Simulation summary

When substitutional Cl on the Ni sublattice at the Σ5 (310)/[001] STGB in fluorite NiSi2 (0.92 nm² per solute atom) is calculated with DFT-PBEsol (remark: not checked against measurements; a lower, rearranged form isn't counted; the fracture surfaces are metastable; the cut leaves faces that lie above the crystal's plain ones), the Rice-Wang ΔW_sep per solute, no solute migration to a better surface site after cleavage (< 0 embrittling) is -1.57 eV.
We ran PBE0-D3(BJ)/SMD//B3LYP-D4 on the aqueous cleavage of the Si-O bond of Si-OH at a corner of the cube Si8O12, whose other corners bear H (a cluster model of SiO2) by HF2⁻ (microsolvated by 3 extra waters, 1 mol/L etchant, associative route) (remark: this method missed its lab check; the change with temperature is unreliable) and found that its log10 of the per-bond transition state theory rate in s⁻¹ at 80 °C in 1 M etchant is 1.8.
We ran harmonic transition-state theory on rev-vdW-DF2 on the reaction Ta(NH3)F3* → Ta(NH2)F3* + H* on N-terminated ε-TaN(10-11) (remark: this method missed its lab check on barriers) and found that its log10 of the forward rate coefficient in s⁻¹ at 200 °C is 6.5, its log10 of the forward rate coefficient in s⁻¹ at 300 °C is 7.6, its log10 of the forward rate coefficient in s⁻¹ at 400 °C is 8.4 and its log10 of the reverse rate coefficient in s⁻¹ per surface site at 300 °C, for unit coverages of the reacting species is -6.5.
We ran r2SCAN on r2SCAN+rVV10 geometries on a C atom (in C9H15Pt; bonded to 3 C and Pt) of the adsorbed product of the step Pt(MeCp)Me3 → C9H15Pt* + H* (Pt(MeCp)Me3 dissociates at a C-H bond of the ring's methyl) on pristine Ru(0001) (θ = 0.99 nm⁻²) (remark: the product may have lower forms) and found that its ground-state partial charge on C from Bader analysis is -0.13 e, its Bader charge of C with the core hole (hole charge included) is -1.17 e and its extra electrons in the adsorbate's Bader volumes with the core hole relative to the ground state (overestimate of charge transfer) is 0.81.
When dissociative electron ionisation of an isolated MgH(NH2) molecule into Mg(NH2)⁺, atomic hydrogen and 2 outgoing electrons is calculated with CCSD(T)//ωB97X-D3(BJ) (remark: not checked against measurements), the thermodynamic threshold energy at 0 K is 10.07 eV.
We ran ωB97M-V/SMD//B3LYP-D4 with 12 explicit outer waters on aqueous [Pb(NH3)4(H2O)]²⁺ (roughly square pyramidal, singlet) and found that its Σq_IAO(outer H2O) is 0.17 e.
When the isolated neutral V–Ru diatomic system (interaction energy as a fraction of the bare internuclear repulsion, lowest state identified) is calculated with scalar-relativistic r2SCAN (remark: not checked against measurements), the φ(r = 0.6 Å) is 0.0392, the φ(r = 0.7 Å) is 0.0253 and the φ(r = 0.8 Å) is 0.0160.
We ran LAK on r2SCAN geometries on an O atom (bonded to 2 Ga and 1 Zn at 1.83 to 1.97 Å) in a-InGaZnO4 model prepared by cooling at 3 K/ps (quenched structure 3, no defects) (remark: such values missed their lab check; a learned potential made the glass) and found that its ¹⁷O quadrupole coupling C_Q (eQV_zz/h) is 5.51 MHz.
When the reaction O-GaMe2* + H2O → O-GaMe(OH)* + CH4 (co-reactant's ligand exchange; following O-H* + GaMe3 → O-GaMe2* + CH4; the grafted Ga is bonded to one O and one OH of the surface) on hydroxylated rutile SnO2(110), with 4.7 terminal OH and 4.7 bridging OH per nm² (1.29 nm² cell) is calculated with transition-state theory on ωB97M-V//r2SCAN+rVV10 (remark: r2SCAN+rVV10 missed its lab check on barriers; sensitive to the slab's thickness), the log10 of the rate constant in s⁻¹ from the adsorbed state at 300 °C is 1.7 and the log10 of the rate constant in s⁻¹ from the adsorbed state at 400 °C is 3.5.
When a regular Si-Si bond with added F near the interface of SiO2 on Si(001) (in the amorphous SiO2, 0.2 Å away from interface 2) is calculated with DFT-HSE06 (remark: one site in one model), the net spin moment of the cell at charge +1 is 0.00 μB, the closest-neighbor bond length of the F atom, to Si, charge state +1 is 1.683 Å and the IAO charge on the fluorine atom (q = +1) is -0.45 e.
We ran ωB97X-D3(BJ) on gaseous Ga(GeH3)Cl2 (name: dichloro(germyl)gallium) and found that its distance between Ga and Ge is 2.405 Å, its distance between the central Ga atom and a coordinating Cl atom is 2.136 Å, its Cl-Ga-Cl bond angle is 113 deg, its smallest Cl–Ga–Ge valence angle is 123 deg and its widest Cl–Ga–Ge angle is 124 deg.
When the reaction SiHF3* → SiF3* + H* on Mo(111) is calculated with harmonic transition-state theory on rev-vdW-DF2 (remark: this method missed its lab check on barriers; it probably has a faster way to split; no saddle was found on the path), the log10 of the forward rate coefficient in s⁻¹ at 200 °C is 12.4, the log10 of the forward rate coefficient in s⁻¹ at 300 °C is 12.6, the log10 of the forward rate coefficient in s⁻¹ at 400 °C is 12.8, the log10 of the reverse rate coefficient in s⁻¹ per surface site at 300 °C, for unit coverages of the reacting species is -3.2 and the log10 of the reactive sticking coefficient at 300 °C is -0.4.
When the gas-phase dissociative ionization e⁻ + MeNO2 → CH2NO2 + H⁺ + 2 e⁻ (parent molecule: nitromethane) is calculated with B2GP-PLYP-D3(BJ)//ωB97X-D3(BJ) (remark: this method's mean absolute error is over its lab check's limit), the thermodynamic threshold energy at 0 K is 17.79 eV.
We ran DFT-r2SCAN on Gd,Ta co-doped antipolar orthorhombic Pbca Hf0.5Zr0.5O2 with 3.12% Gd and 3.12% Ta on the cation sites (zero external stress, random alloy modelled by one Hf15Zr15GdTaO64 SQS) (remark: not checked against measurements) and found that its minimum pseudocubic lattice parameter is 5.033 Å, its b_pc (a_pc ≤ b_pc ≤ c_pc) is 5.088 Å and its longest pseudocubic lattice parameter is 5.254 Å.
We ran LDA on r2SCAN+rVV10 geometries on a shorted capacitor of wurtzite GaN (0001) between Zr(0001) electrodes (8 cation planes thick, hcp Zr strained to fit the film, single domain) (remark: not checked against measurements; an electrode reconstructed; an interface reacted) and found that its E_⊥ in the film (normal to the film plane, negative if opposing P) is 6.5 MV/cm.
We ran DFT-HSE06 on S-substitutional Nb in freestanding ML 2H-WS2 (remark: such sites, shapes and spins missed their lab check) and found that its total spin moment, charge state -1 is 2 μB, its distance from Nb to the nearest W atom, charge state q = -1 is 2.63 Å and its Bader charge of the Nb atom in charge state -1 is 0.82 e.
When a substitutional Fe impurity (FeC) in C (Fd-3m, #227) (electrically neutral, 1x10^20 defects/cc) is calculated with r2SCAN + T-matrix and Boltzmann transport (remark: this method missed its lab check), the average phonon-defect relaxation rate 1/τ at 4 THz, force-constant change only is 0.13 ns⁻¹, the average phonon-defect relaxation rate 1/τ at 6 THz, force-constant change only is 0.69 ns⁻¹, the average phonon-defect relaxation rate 1/τ at 8 THz, force-constant change only is 2.3 ns⁻¹, the average phonon-defect relaxation rate 1/τ at 12 THz, force-constant change only is 18 ns⁻¹, the average phonon-defect relaxation rate 1/τ at 16 THz, force-constant change only is 170 ns⁻¹ and the average phonon-defect relaxation rate 1/τ at 24 THz, force-constant change only is 89 ns⁻¹.
When solid Nb(dmamp)2(NtBu)Cl (molecular crystal, P21/c symmetry, primitive-cell Z = 4, hypothetical structure with the Ta analogue as template) is calculated with rev-vdW-DF2, the mean bond length ⟨d(Nb–Cl)⟩ is 2.456 Å, the mean bond length ⟨d(Nb–N)⟩ is 2.278 Å, the mean bond length ⟨d(Nb–O)⟩ is 1.960 Å, the nearest C–H distance between neighboring molecules is 2.69 Å, the nearest H–H distance between neighbouring molecules is 2.20 Å and the nearest O–H distance between neighboring molecules is 2.67 Å.
We ran PW6B95-D3(BJ)//ωB97X-D3(BJ) on the reactant complex of the gas-phase reaction Hf(CH3O)(MeCp)2(CH3) + C6H5OH → Hf(OC6H5)(CH3O)(MeCp)2 + CH4 (singlet; second reactant: a molecular model of a phenolic hydroxyl; surface modeled: an oxidised carbon mask, or a resist) (remark: not checked against measurements) and found that its relative enthalpy ΔH at 298 K (isolated reactants taken as zero) is -38.0 kJ mol⁻¹.
We ran DFT-HSE06 on a pair made of an O interstitial and a C-on-Si substitution (O_i–C_Si) in β-Si3N4 (charge -1, spin 1/2, about C1 symmetry, nucleus: Si with 4 N at 1.71 to 1.74 Å, 1.71 Å from the atom with the most spin) (remark: this charge is never the stable one; the isotropic part lacks core polarization) and found that its smallest-magnitude principal value of the ²⁹Si hyperfine tensor is 29.2 MHz, its median-magnitude eigenvalue of A(²⁹Si) is 32.4 MHz and its silicon-29 hyperfine interaction along the principal axis of strongest coupling is 33.6 MHz.
When a pair made of a Si-on-In substitution and an Al-on-In substitution (SiIn–AlIn) in bixbyite In2O3 (Ia-3, #206) (Q = +1 e, one In site with CN = 6, d(In–O) = 2.18 Å, the other with CN = 6, d(In–O) = 2.13–2.23 Å) is calculated with DFT-r2SCAN (remark: such values missed their lab check), the O 1s binding energy shift relative to defect-free bulk in the initial-state approximation (single atom 3.2 Å from the defect centre) is -0.36 eV, the O 1s binding energy shift relative to defect-free bulk in the initial-state approximation (single atom 3.4 Å from the defect centre) is 0.10 eV, the O 1s binding energy shift relative to defect-free bulk in the initial-state approximation (single atom 3.5 Å from the defect centre) is 0.67 eV, the oxygen 1s initial-state core-level shift (CLS) in binding energy with respect to the pristine crystal, for the one atom with the lower value among 2 inequivalent types 3.6 Å from the center of the defect is 0.13 eV, the initial-state O 1s core-level binding energy shift relative to the pristine crystal for an atom 3.6 Å from the defect center (higher value of 2 inequivalent site types at that distance) is 0.47 eV and the O 1s binding energy shift relative to defect-free bulk in the initial-state approximation (single atom 4.5 Å from the defect centre) is 0.51 eV.
We ran rev-vdW-DF2//PBE0-D3(BJ) on the gas-phase reaction AlH(CH3)F → Al(CH3) + HF (remark: not checked against measurements) and found that its heat of reaction, ΔH, at 298 K is 289.4 kJ mol⁻¹.
We ran HISS on H_i in a-In-Ga-Zn-O (In:Ga:Zn = 1:1:4) (realization no. 3 of the 156-atom cell, electron chemical potential at the CBM, atomic reference ½H2) (remark: a learned potential made the glass; not checked against measurements) and found that its formation energy of the most favorable site in the +1 charge state is -0.61 eV, its lowest formation energy over sites at charge -1, considering only hydride configurations at -1 is 0.23 eV and its formation energy of a hydroxyl with two nearby trapped electrons at the most stable site in charge state -1 is 0.24 eV.
We ran DFT-r2SCAN on PbMgLi2 (Fm-3m, #225) (r2SCAN-relaxed structure) and found that its Fermi velocity averaged over the Fermi surface is 9.59 ×10⁵ m/s.
When a Zn-on-Zr substitution (ZnZr) in ZrHfO4 (P-1, #2) (ordered alloy) is calculated with DFT-r2SCAN (remark: this charge state isn't settled), the shortest Zn–O separation, defect charge +2 is 1.95 Å, the Δr(Zn) from the lattice site, q = +2 is 0.83 Å, the shortest Zn–O separation, defect charge +1 is 2.00 Å and the Δr(Zn) from the lattice site, q = +1 is 0.53 Å.
We ran DFT-r2SCAN on an In atom (bonded to 5 O; 3.24 Å from the defect) at interstitial H (charge +1; as a hydroxyl; nearest metals In at 2.5 Å, Zn at 2.5 Å, Zn at 2.5 Å, Ga at 2.9 Å and In at 3.2 Å) in amorphous In-Ga-Zn-O (In:Ga:Zn = 1:1:2) (remark: not checked against measurements; a learned potential made the glass; without the cell's charged background, about 0.2 eV higher per unit of positive charge; with the core hole its sign may differ) and found that its In 1s BE shift (initial state only) vs. mean In BE of the defect-free film is 0.14 eV and its ΔE_B(In 1s, initial state) with respect to the same site in the defect-free cell is -0.16 eV.
When m-phase Hf0.5Zr0.5O2 (P21/c) containing aluminum at 3.12% and tantalum at 3.12% of all cations (zero external stress, random alloy modelled by one Hf15Zr15AlTaO64 SQS) is calculated with r2SCAN+rVV10, the calculated density is 7.964 g/cm³ and the effective polar optical phonon frequency is 346 1/cm.
We ran r2SCAN+rVV10 on a rearranged form of bare C54-TiSi2(001), after adsorbing 11.5 Cl per nm² (1.57 nm² surface cell) (remark: a rebuilt layer, which a real surface needn't reach) and found that its mean net Bader charge before modification, lifted surface Ti atoms bonded to 5 added Cl atoms is 1.18 e, its mean Bader charge on the modified surface, lifted Ti bonded to 5 added Cl is 1.87 e, its mean intact Ti–Si back-bond length prior to modification for a raised surface Ti atom that binds 5 added Cl is 2.591 Å and its mean intact Ti–Si back-bond length after modification for a raised surface Ti atom bound to 5 added Cl is 2.490 Å.
We ran r2SCAN on r2SCAN+rVV10 geometries on hexagonal 2H-MoSe2 (P63/mmc) with Mo sites 2% occupied by Nb (3.2×10²⁰ dopants/cm³) (non-SOC calculation, bulk layered phase, ordered array of charge-neutral dopants, undoped lattice constants from r2SCAN+rVV10) (remark: the same calculation in HSE06 missed its lab check) and found that its Drude effective mass for an equal density of holes in the rigid bands of the undoped host is 0.960 m0 and its unscreened plasmon energy of the undoped host at matched hole density in the rigid-band approximation (RBA) is 0.681 eV.
When tetragonal (P42/nmc) HfO2 with Si on 12.5% of the cation sites (stress-free, one quasi-random Hf28Si4O64 cell) is calculated with DFT (LDA) (remark: the same calculation in r2SCAN+rVV10 missed its lab check; the tetragonal cell is distorted, and is tetragonal only on average; the cell is held, and may deform if free), the mean static k value at fixed strain is 27.6, the minimum principal value of the static relative permittivity tensor at fixed strain is 17.6, the median principal value of the static relative permittivity tensor, constant strain is 29.3 and the greatest principal value of the static relative permittivity tensor at zero strain change is 35.9.
We ran binary-encounter-Bethe (BEB) theory on Hartree-Fock orbitals with an ωB97M-V threshold on gaseous IrCp(CNMe) (name: (cyclopentadienyl)(methyl isocyanide)iridium) (remark: not checked against measurements; Hartree-Fock's electronic state may differ from DFT's; a ground state's spin is unsure) and found that its total electron-impact ionization cross section at 50 eV is 22.8 Å², its total electron-impact ionization cross section at 70 eV is 23.9 Å², its total electron-impact ionization cross section at 100 eV is 23.2 Å², its total electron-impact ionization cross section at 200 eV is 18.5 Å², its total electron-impact ionization cross section at 500 eV is 10.9 Å² and its total electron-impact ionization cross section at 1000 eV is 6.61 Å².
We ran r2SCAN+rVV10 on the reaction C2H5* → H* + C2H4(g) (β-hydride elimination; the group's β H atom goes to a surface Ga atom that is two bonds from its site) at two neighbouring top atoms (Ga-C2H5 and Ga-H) on otherwise H-covered GaN(0001) (H on three top atoms in four, 1.05 nm² cell) (remark: not checked against measurements) and found that its forward activation energy is 1.03 eV, its activation energy of the reverse reaction starting from the adsorbed products is 0.11 eV and its energetic span of the reaction path, desorption included (largest rise from any state to a later one) is 1.75 eV.